Calculated properties

Compound & Space group & System & Functional & Average DOS within approximately ±0.4 eV of the Fermi level [states/eV per atom] \\
\hline
tetragonal Ir4 Ni5 & I4/mmm, no. 139 & point defect V_Ir^0, 27-atom supercell & DFT (PBEsol) & 1.524 \\
trigonal Mg3 Pd2 Pt1 Y3 & P31m, no. 157 & - & vdW-DF-C09 & 0.732 \\